{"formula": "ThZrO₄ (thorium zirconium oxide)", "sg": "P2₁, No. 4", "case": "(11-1) surface", "xc": "r2SCAN meta-GGA", "surface energy γ [J m-2]": 1.09}
{"formula": "Ti₂Sn₂N (titanium tin nitride)", "sg": "P6₃/mmc, No. 194", "xc": "r2SCAN meta-GGA", "theoretical energy band gap [eV]": 0.00}
{"formula": "Zn₄CuYSr₃Na₂Si₅", "sg": "R3m, No. 160", "xc": "r2SCAN+rVV10", "weighted surface energy γ̄ (Wulff shape) [J m-2]": 0.48, "largest {hkl} Wulff area fraction [%]": 71, "Wulff shape flatness": 4.58, "degree of elongation of the equilibrium particle shape": 1, "sphericity of the Wulff shape": 0.63, "formation energy E_f of 5 nm NPs [eV per atom]": -0.308}
{"formula": "ZrTaN₃ (zirconium tantalum nitride)", "sg": "Pnma, No. 62", "xc": "HSE06 hybrid DFT", "mean atomic volume [Å³/atom]": 10.6}
{"formula": "Re₃GeAs₆ (211)", "sg": "I4/mmm, No. 139", "xc": "RPBE", "H adsorption energy (RPBE) [eV]": -0.33}
{"formula": "AcBaSiO₃N", "sg": "Pnma, No. 62", "xc": "r2SCAN meta-GGA", "rigidity modulus [GPa]": 50, "Young's modulus of elasticity [GPa]": 130}
{"formula": "AuVO₄ (gold vanadium oxide)", "sg": "C2/c, No. 15", "xc": "r2SCAN+U", "rigidity modulus [GPa]": 18, "Young's modulus of elasticity [GPa]": 43}
{"formula": "CaZr20Nb6N27", "sg": "Fm-3m", "xc": "DFT (PBEsol)", "density [g/cm³]": 7.47, "energy above the convex hull of competing phases [meV/atom]": 37, "density of states at the Fermi level [per eV per atom]": 0.29}